Simulation summary

- Ag₂BiGaS₄ in I4̄2m, at the lattice parameters of Ag₂InGaS₄: LAK calculated smallest direct gap 1.690 eV